r2SCAN run on TiCrIrZn(110) surface (F-43m, cubic), 6.4 Å thick film (remark: doubtful) finished: workfunction = 4.48 eV
r2SCAN+SOC run on HfIr8(100) surface (I4/mmm, tetragonal), 8.2 Å thick film finished: workfunction = 4.83 eV